Simulation summary

ZnRhTi in P-3m1 / r2SCAN+rVV10 / density of states within about 0.2 eV of the Fermi level 0.497 states/eV per atom